* Bi$_2$SSeCl$_2$ [Cm]: r2SCAN+D3(BJ) a-axis length 7.036 angstrom, cell parameter along the b axis 4.063 angstrom, cell length c 12.14 angstrom, D$_{calc}$ 5.740 g/cm³, mean nearest-neighbour (NN) spacing 2.825 angstrom, average distance d$_{avg}$ from S to the 3 nearest atoms 2.723 angstrom
* MgGa$_3$ [P4/mmm]: r²SCAN calculated band-gap energy 0.0 eV